Q: What does HSE06 give for AgTaS3 in Cmcm, #63?
A: The calculated VBM–CBM gap is 0.39 eV.

Task: estimate the r2SCAN+U result for AgCrO4 in Cmcm, #63.
Answer: atomic volume 14.2 Å^3/atom

Q: What does r2SCAN+rVV10 give for the (001) surface of CsMgPt5P2 in P4/mmm (another cut)?
A: The surface energy is 0.79 J m⁻².

Q: What does r2SCAN+rVV10 give for the (001) surface of B19 TiAu in Pmma?
A: The surface energy is 1.90 J m⁻².

Q: What does HSE (33% exact exchange) defect energies in mass action give for a crystal of SnS grown at anion share 1 and a temperature of 300 °C, with thallium doping of 10^18.5 per cm³?
A: The decimal logarithm of the hole number density per cubic centimetre is 18.52, the log10 of the compensating charge concentration in cm⁻³ is 12.76 and the dopant supersaturation is -0.0965 eV.

Task: estimate the the study of a defect (r2SCAN, against HSE06's band edges, with one trapped carrier's self-interaction removed) result for Na incorporated on the Ca sublattice in Ca3S2F2 in R-3m, #166.
Answer: E_f(defect) at EF = (EV + EC)/2 for the most favorable chemical potentials -0.55 eV

Task: estimate the r2SCAN result for Pd3Tl in I4/mmm.
Answer: density 13.14 g/cm3, E_hull (compound itself excluded from the hull) 19 meV/atom, energy of cohesion 3.83 eV/atom and density of states at the Fermi level 0.67 per eV per atom

Q: What does r2SCAN give for Ru: the Ru(0001) surface with 3 N and 2 H added, structure d7dfcb?
A: The E − E_initial is -1.33 eV.

Task: estimate the r2SCAN+rVV10 result for La2RhPtH(013) surface in Amm2, #38 (remark: perhaps lowered by a distortion).
Answer: surface energy 1.25 J m⁻²

When ScBO3 (calcite type, R-3c) is measured, the density is 3.45 g/cm³.
Task: estimate the r2SCAN result for ScBO3 (scandium borate) in C2/c, #15.
Answer: density 3.64 g/cm3, E_hull (compound itself excluded from the hull) 24 meV/atom and energy of cohesion 7.00 eV/atom

Task: estimate the r2SCAN+rVV10 result for TlBi2CuSe4 in R3m.
Answer: atomic volume 26.9 Å^3/atom

Q: What does a learned potential, which relaxed it where DFT didn't give for BiRhTe in C2/c, #15?
A: The equilibrium volume predicted by a machine-learned interatomic potential is 24.55 Å^3/atom, the MLIP formation energy of the MLIP-relaxed structure is -0.193 eV/atom and the E_hull (ML potential only, no DFT relaxation) is 232 meV/atom.

Q: What does r2SCAN give for GdHTe in P-6m2?
A: The largest site-resolved magnetic moment is 6.91 Bohr magnetons, the Js is 0.00 T and the energy by which FM order is favored over the best competing order is -6 meV per magnetic atom.

Q: What does an optimally tuned hybrid give for Li2Ca4O5 in P-3m1, #164?
A: The calculated VBM–CBM gap is 6.75 eV.

Task: estimate the r2SCAN result for Pr3ZnPO4 in R-3m, #166.
Answer: average surface energy of the equilibrium crystal shape 0.89 J m⁻², area fraction of the dominant facet family in the Wulff shape 42 %, flatness of the equilibrium crystal shape 1.5, elongation of the Wulff shape 1, Wulff crystal sphericity 0.87 and energy of formation of a 5 nm nanocrystal -2.698 eV/atom

Q: What does r2SCAN+rVV10 give for TlInBr4Cl2 in C2?
A: The density is 4.86 g/cm3, the E_hull (compound itself excluded from the hull) is 20 meV/atom and the energy of cohesion is 2.62 eV/atom.

Task: estimate the r2SCAN result for NpWO6 in P-1, #2.
Answer: total magnetic moment per atom 0.00 μ_B/atom

Task: estimate the r2SCAN result for Cs2Mg2(SO4)3 in P3, #143.
Answer: formation energy from the elements -2.06 eV/atom

Task: estimate the r2SCAN result for H at an interstitial site in HoThAl4 in P6/mmm, #191 (remark: 4f moments left out).
Answer: H binding energy (one added atom) 0.25 eV, V(host + one H atom) − V(host) -1.0 Å3 and change in total magnetization of the cell upon insertion of one H atom 0.00 Bohr magnetons

Q: What does r2SCAN+rVV10 give for K2ZnO2 in Ibam, #72?
A: The formation energy from the elements is -1.52 eV/atom.

Task: estimate the VASP (PBE-D3) result for H2O adsorbed on LiF(001) under +2% strain.
Answer: binding energy E_bind 0.323 eV

Q: What does PBE give for Ba3Ta5N10(010) surface in Cm, #8 (remark: perhaps lowered by a distortion)?
A: The surface energy is 0.98 J m⁻².

Task: estimate the r2SCAN result for a (100) slab of ThSb (thorium monoantimonide) in Fm-3m, #225.
Answer: surface energy 0.66 J m⁻²

Task: estimate the HSE06 result for Pd2CuAg5 in P4/mmm, #123.
Answer: calculated VBM–CBM gap 0.00 eV